{"formula": "cleavage of the Si–H bond in Si(SiH3)2F-H (Si cluster model) by aqueous NH2O⁻", "case": "extra explicit waters: 3, etchant: 1 M, mechanism: associative", "xc": "DLPNO-CCSD(T)/CBS//B3LYP-D4 plus ωB97M-V/SMD solvation", "remark": "this method missed its lab check; no saddle was found, so a constrained structure stands in for it", "Gibbs energy of the first transition state relative to the separated reactants (Si-O forms and H transfer, 25 °C) [kJ/mol]": 29.6}